Simulation summary

[HSE06 with independent particles] CoCrWO6 (space group No. 149), wavelength: 193: HSE06 absorption coefficient at 193 nm = 81.53 per μm, HSE06 high-frequency dielectric constant in the independent-particle approximation = 6.59
[r2SCAN meta-GGA] CdIn4P4S (space group No. 160): theoretical smallest valence-to-conduction band separation at the same k-point = 0.90 eV